First-principles data

ordered Sn<sub>0.25</sub>Ge<sub>0.75</sub> in P3m1, #156, -1.2% uniaxial strain along [0001] | GFN1-xTB (tight binding) | E<sub>strain</sub>: 1.045 meV/atom | tension-positive uniaxial stress: -1.118 GPa